Calculated properties

Si–Sn bond cleavage in SiF₃-SnH₃ (a cluster model of SiGeSn) by HF in aqueous solution (plus 3 explicit H2O, etchant conc. 1 M, proceeding associatively) was studied in ωB97M-V/SMD//B3LYP-D4 (remark: this method missed its lab check), where its effective activation Gibbs energy at 25 °C (maximum rise above the lowest preceding minimum, reactants included) equals 59.6 kJ/mol, its log10(k_Eyring/s⁻¹) per bond at 25 °C with 1 mol/L etchant equals 2.3 and its log10 k_Eyring (second order, per bond, k in L mol⁻¹ s⁻¹, dilute limit, 25 °C) equals 2.3.

Within LC-ωPBE-D3(BJ)/SMD//B3LYP-D4, Si–Si bond cleavage by water in the Si cluster model Si(OH)₃-SiH₃ in the aqueous phase (no further explicit waters, etchant at 1 mol/L, direct path with no adduct) (remark: this method missed its lab check) is found to have an effective activation Gibbs energy at 25 °C (maximum rise above the lowest preceding minimum, reactants included) of 163.8 kJ/mol and a per-bond log10 TST rate (rate in s⁻¹) in water alone at T = 25 °C of -15.9.

the oxidation of the Si-Ge bond in the SiGe cluster model SiH(GeH₃)F-GeH₃ by aqueous peracetic acid (1 M etchant, +3 explicit H2O, multi-step oxidation) was studied in ωB97M-V/SMD//B3LYP-D4 (remark: this method missed its lab check; ωB97M-V's barriers for Ge and SiGe are far above those from measured etch rates), where its effective activation Gibbs energy at 25 °C (maximum rise above the lowest preceding minimum, reactants included) equals 77.0 kJ/mol, its log10(k_Eyring/s⁻¹) per bond at 25 °C with 1 mol/L etchant equals -0.7 and its log10 k_Eyring (second order, per bond, k in L mol⁻¹ s⁻¹, dilute limit, 25 °C) equals -0.7.

Within PBE0-D3(BJ)/SMD//B3LYP-D4, the Si(OH)₃-NHSiH₃ + NH₃ reaction in water (Si–N bond breaking, silicon nitride cluster model) (plus 3 explicit H2O, etchant conc. 1 M, proceeding associatively) (remark: this method missed its lab check; ωB97M-V's Si-N barriers are far below those from measured etch rates) is found to have an effective activation Gibbs energy at 25 °C (maximum rise above the lowest preceding minimum, reactants included) of 89.7 kJ/mol and a log10(k_Eyring/s⁻¹) per bond at 25 °C with 1 mol/L etchant of -2.9.

the aqueous cleavage of the Si-O bond of Si(CH3)(OH)2-OSi(OH)3 (a cluster model of a low-k organosilicate) by H3PO4 (3 further explicit waters, etchant at 1 mol/L, a second alternative to the lowest path found, associative path) was studied in r2SCAN-D4/SMD//B3LYP-D4 (remark: this method missed its lab check), where its effective activation Gibbs energy at 25 °C (maximum rise above the lowest preceding minimum, reactants included) equals 88.0 kJ/mol.

Within ωB97M-V/SMD//B3LYP-D4, the Si-O bond-breaking step in wet etching of Ga silicate by aqueous OH⁻ (cluster model Si(OH)₃-OGa(OH)₂(H₂O)) (3 added explicit waters, c(etchant) = 1 mol/L, associative path instead of the lowest path located) (remark: this method missed its lab check; the metal has fewer neighbors than in many solids, so may react far more easily than its film; the metal may hold too few waters; forms with a further bridge, which can be much lower, were left out) is found to have an effective activation Gibbs energy at 25 °C (maximum rise above the lowest preceding minimum, reactants included) of 106.8 kJ/mol.

Within LC-ωPBE-D3(BJ)/SMD//B3LYP-D4, the aqueous cleavage of the Sc-O bond of Sc(OH)2(H2O)-OSc(OH)2(H2O) (a cluster model of Sc2O3) by acid hydrolysis with H3O⁺ (3 further explicit waters, etchant at 1 mol/L, hydrolysis) (remark: this method missed its lab check; the metal has fewer neighbors than in many solids, so may react far more easily than its film; the metal may hold too few waters; ωB97M-V's barriers on metals are below measured ones; forms with a further bridge, which can be much lower, were left out) is found to have an effective activation Gibbs energy at 25 °C (maximum rise above the lowest preceding minimum, reactants included) of 60.7 kJ/mol and a log10(k_Eyring/s⁻¹) per bond at 25 °C with 1 mol/L etchant of 2.2.

the aqueous cleavage of the Si-Si bond of Si(SiH3)(OH)F-SiH3 (a cluster model of silicon) by OH⁻ (3 further explicit waters, etchant at 1 mol/L, associative path) was studied in DLPNO-CCSD(T)/CBS//B3LYP-D4 plus ωB97M-V/SMD solvation (remark: this method missed its lab check), where its effective activation Gibbs energy at 25 °C (maximum rise above the lowest preceding minimum, reactants included) equals 52.9 kJ/mol and its log10(k_Eyring/s⁻¹) per bond at 25 °C with 1 mol/L etchant equals 3.5.

silicon–fluorine bond cleavage in Si(OH)₃-F by H₃PO₄ under aqueous conditions (3 added explicit waters, c(etchant) = 1 mol/L, associative path instead of the lowest path located) was studied in ωB97M-V/SMD//B3LYP-D4 (remark: this method missed its lab check), where its effective activation Gibbs energy at 25 °C (maximum rise above the lowest preceding minimum, reactants included) equals 77.9 kJ/mol.

Within DLPNO-CCSD(T)/CBS//B3LYP-D4 plus ωB97M-V/SMD solvation, Si(CH₃)(OH)₂–OH + HF (aqueous Si–O cleavage, low-k organosilicate cluster model) (3 added explicit waters, c(etchant) = 1 mol/L, associative path instead of the lowest path located) (remark: this method missed its lab check) is found to have an effective activation Gibbs energy at 25 °C (maximum rise above the lowest preceding minimum, reactants included) of 84.6 kJ/mol.

Within PBE0-D3(BJ)/SMD//B3LYP-D4, the cleavage of the Si-N bond in Si(NHSiH₃)₂(OH)-NHSiH₃ (Si3N4 cluster model) by aqueous HF in the presence of H₃PO₄ (1 M pre-complexed etchant, +3 explicit H2O, associative route, alternative to the lowest route found) (remark: this method missed its lab check; ωB97M-V's Si-N barriers are far below those from measured etch rates) is found to have an effective activation Gibbs energy at 25 °C (maximum rise above the lowest preceding minimum, reactants included) of 46.1 kJ/mol.

Within PBE0-D3(BJ)/SMD//B3LYP-D4, the Ge–H bond-breaking reaction between the HF₂⁻ anion and the Ge model cluster GeH(GeH₃)(OH)-H with water as solvent (adduct-free direct pathway, 1 M etchant, 3 added explicit waters) (remark: this method missed its lab check; ωB97M-V's barriers for Ge and SiGe are far above those from measured etch rates) is found to have an effective activation Gibbs energy at 25 °C (maximum rise above the lowest preceding minimum, reactants included) of 115.6 kJ/mol and a log10(k_Eyring/s⁻¹) per bond at 25 °C with 1 mol/L etchant of -7.5.

Within LC-ωPBE-D3(BJ)/SMD//B3LYP-D4, Si–Si bond cleavage in the silicon cluster model Si(OH)₃-SiH₃ by HF and acetic acid in aqueous solution (reactants plus 3 explicit H2O, preformed etchant complex conc. 1 M, associative mechanism) (remark: this method missed its lab check) is found to have an effective activation Gibbs energy at 25 °C (maximum rise above the lowest preceding minimum, reactants included) of 87.4 kJ/mol and a log10 of the per-bond transition state theory rate in s⁻¹ at 25 °C with 1 M preformed etchant complex of -2.5.

the aqueous oxidation of the Si-Si bond of Si(SiH3)(CH3)(OH)-SiH3 (a cluster model of silicon with carbon) by peracetic acid (microsolvated by 3 additional H2O, etchant at 1 M, multistep oxidative route, not the lowest identified) was studied in PBE0-D3(BJ)/SMD//B3LYP-D4 (remark: this method missed its lab check), where its effective activation Gibbs energy at 25 °C (maximum rise above the lowest preceding minimum, reactants included) equals 100.7 kJ/mol.

Within ωB97M-V/C-PCM//B3LYP-D4, Si–O bond cleavage in SiH₂(OH)–OSiH₃ (hydrogen silsesquioxane cluster model) by F⁻ in aqueous solution (plus 3 explicit H2O, etchant conc. 1 M, proceeding associatively) (remark: this method missed its lab check; rough, as its top isn't a saddle) is found to have an effective activation Gibbs energy at 25 °C (maximum rise above the lowest preceding minimum, reactants included) of 56.8 kJ/mol and a log10(k_Eyring/s⁻¹) per bond at 25 °C with 1 mol/L etchant of 2.8.

Within ωB97M-V/C-PCM//B3LYP-D4, the aqueous-phase reaction of HF, aided by H₃O⁺, with the silicon nitride model compound Si(NH₂)₂F-NHSiH₃ to break the Si–N bond (1 M pre-complexed etchant, +3 explicit H2O, associative route, alternative to the lowest route found) (remark: this method missed its lab check; ωB97M-V's Si-N barriers are far below those from measured etch rates) is found to have an effective activation Gibbs energy at 25 °C (maximum rise above the lowest preceding minimum, reactants included) of 33.4 kJ/mol.

Within r2SCAN-D4/SMD//B3LYP-D4, Al–N bond cleavage in Al(OH)₂(H₂O)-NHAl(OH)₂(H₂O) (a cluster model of AlN) by HBr in aqueous solution (extra explicit H2O: 3, etchant: 1 mol/L, preassociated, pathway: direct, no adduct) (remark: this method missed its lab check; the metal has fewer neighbors than in many solids, so may react far more easily than its film; the metal may hold too few waters; ωB97M-V's barriers on metals are below measured ones; forms with a further bridge, which can be much lower, were left out) is found to have an effective activation Gibbs energy at 25 °C (maximum rise above the lowest preceding minimum, reactants included) of 69.3 kJ/mol and a log10 of the per-bond transition state theory rate in s⁻¹ at 25 °C with 1 M preformed etchant complex of 0.7.

Within ωB97M-V/C-PCM//B3LYP-D4, the aqueous cleavage of the B-O bond of B(OH)2-OPO(OH)2 (a cluster model of borophosphosilicate glass) by OH⁻ (plus 3 explicit H2O, etchant conc. 1 M, proceeding associatively) (remark: this method missed its lab check) is found to have an effective activation Gibbs energy at 25 °C (maximum rise above the lowest preceding minimum, reactants included) of 25.6 kJ/mol and a log10(k_Eyring/s⁻¹) per bond at 25 °C with 1 mol/L etchant of 8.3.

Within LC-ωPBE-D3(BJ)/SMD//B3LYP-D4, the aqueous cleavage of the Si-O bond of Si(CH3)3-OSi(OH)3 (a cluster model of a silylated oxide or low-k film) by HF2⁻ with NH4⁺ (extra explicit H2O: 3, etchant: 1 mol/L, preassociated, pathway: direct, no adduct) (remark: this method missed its lab check) is found to have an effective activation Gibbs energy at 25 °C (maximum rise above the lowest preceding minimum, reactants included) of 81.5 kJ/mol and a log10 of the per-bond transition state theory rate in s⁻¹ at 25 °C with 1 M preformed etchant complex of -1.5.

the aqueous oxidation of the Si-Si bond of SiHF-Si on an edge of a ten-atom cage cut from silicon and capped with H, as on a (100) face (a cluster model of silicon) by peracetic acid (1 M etchant, +3 explicit H2O, multi-step oxidation) was studied in r2SCAN-D4/SMD//B3LYP-D4 (remark: this method missed its lab check; a structure keeps a stray imaginary mode), where its effective activation Gibbs energy at 25 °C (maximum rise above the lowest preceding minimum, reactants included) equals 28.4 kJ/mol and its log10(k_Eyring/s⁻¹) per bond at 25 °C with 1 mol/L etchant equals 7.8.

the aqueous oxidation of the Ge-Ge bond of Ge(GeH3)3-GeH3 (a cluster model of germanium) by peracetic acid (3 further explicit waters, etchant at 1 mol/L, one-step oxidation) was studied in ωB97M-V/SMD//B3LYP-D4 (remark: this method missed its lab check; B3LYP-D4 and ωB97M-V disagree, so the saddle may be misplaced; probably too high, as this functional overestimates saddles with a long O-O bond; ωB97M-V's barriers for Ge and SiGe are far above those from measured etch rates), where its effective activation Gibbs energy at 25 °C (maximum rise above the lowest preceding minimum, reactants included) equals 150.0 kJ/mol, its log10(k_Eyring/s⁻¹) per bond at 25 °C with 1 mol/L etchant equals -13.5 and its log10 k_Eyring (second order, per bond, k in L mol⁻¹ s⁻¹, dilute limit, 25 °C) equals -13.5.

Within ωB97M-V/SMD//B3LYP-D4, the aqueous cleavage of the Si-Ge bond of SiH(GeH3)(OH)-GeH3 (a cluster model of SiGe) by HF2⁻ (3 further explicit waters, etchant at 1 mol/L, an alternative to the lowest path found, associative path) (remark: this method missed its lab check; ωB97M-V's barriers for Ge and SiGe are far above those from measured etch rates) is found to have an effective activation Gibbs energy at 25 °C (maximum rise above the lowest preceding minimum, reactants included) of 67.3 kJ/mol.

the aqueous oxidation of the Si-Si bond of SiH2(SiH3)-SiH3 (a cluster model of silicon) by Br2 (3 further explicit waters, etchant at 1 mol/L, one-step oxidation) was studied in LC-ωPBE-D3(BJ)/SMD//B3LYP-D4 (remark: this method missed its lab check; a lower path may exist), where its effective activation Gibbs energy at 25 °C (maximum rise above the lowest preceding minimum, reactants included) equals 98.6 kJ/mol and its log10(k_Eyring/s⁻¹) per bond at 25 °C with 1 mol/L etchant equals -4.5.

Within PBE0-D3(BJ)/SMD//B3LYP-D4, H₃PO₄-promoted Si–O hydrolysis in water of Si(CH₃)(OH)₂-OSiH₃ (a cluster model of low-k organosilicate glass) (3 additional explicit water molecules, 1 M etchant, direct pathway without an adduct, not the lowest path found) (remark: this method missed its lab check) is found to have an effective activation Gibbs energy at 25 °C (maximum rise above the lowest preceding minimum, reactants included) of 99.6 kJ/mol.